Computed values

formula, space group, theory, remark, result
NaPbIO6, P42nm, r2SCAN+rVV10, -, formation energy from the elements -0.8 eV per atom
potassium chromium disulfide, "R-3m, no. 166", derived from spin-polarised G₀W₀@HSE06, -, one-shot GW bandgap correction ΔEg on top of HSE06 0.90 eV
K₂Sn₂BiSb, "P3m1, no. 156", HSE06 hybrid DFT, -, calculated min. direct gap 0.42 eV; crystal density 4.71 g/cc; decomposition energy ΔEd (compound minus competing phases) 1 meV/atom
barium hexafluorostannate, "R-3, no. 148", HSE06 hybrid DFT, -, calculated min. direct gap 7.85 eV
Rb₆V₁₁O₂₈, "Pm, no. 6", r2SCAN+U, the magnetic order is undecided, magnetization M 0.1 μB per atom
Cs₂CuO₃, "P-1, no. 2", r2SCAN+rVV10, -, largest local moment 0.30 μB; magnetization 0.00 T
Y₂Rh₅B₂, "Pbam, no. 55", r2SCAN meta-GGA, -, average volume per atom 15 Å3/atom
Cs2VCl5, P4/mmm, r2SCAN+U+rVV10, -, formation energy from the elements -2.0 eV per atom